First-principles data

compound & symmetry & system & theory & remark & E$_{vac}$ − E$_{F}$ [eV] \\
\hline
In$_{3}$Ag$_{2}$Au$_{5}$(001) slab & C2/c, no. 15 & 10.3 Å thick layer & HISS & - & 4.54 \\
Ga$_{2}$AgRhLa(100) slab & P4/nmm, no. 129 & 8.6 Å thick layer & r²SCAN & - & 3.83 \\
Al$_{2}$Zn$_{4}$Sc$_{3}$(010) slab & C2/m, no. 12 & 8.6 Å thick layer & PBEsol & - & 4.25 \\
HfSHBr & - & Ta on the Hf site in a sheet, 1-in-9 replacement & PBEsol+SOC & doubtful & 4.79 \\